Si dangling bond (backed by three O) with added OH near the interface of SiO2 on Si(001) (model 2), 2.6 Å into the amorphous SiO2 from interface 1 by HSE06 (remark: one site in one model; its depth differs with its charge; the site was built around H, so may be tight; a lower structure may be missing; not checked against measurements) → E_b(OH) relative to the isolated OH radical, E_b > 0 if bound, E_F = E_V of Si 5.89 eV